transition-state theory on r2SCAN+rVV10 gives a single tungsten adatom on Cu(100) whose surface layer is a quarter Zn (remark: not checked against measurements; the adatom is metastable, as it's lower once it enters or rearranges the surface; functionals disagree on its spin; the added element's arrangement is assumed; the prefactor is assumed, and may be tenfold off) a surface exchange rate per path for the adatom at 25 °C of 1500 s⁻¹, a surface exchange rate per path for the adatom at 100 °C of 110000 s⁻¹, a surface exchange rate per path for the adatom at 250 °C of 1.4e+07 s⁻¹ and a surface exchange rate per path for the adatom at 400 °C of 2.1e+08 s⁻¹.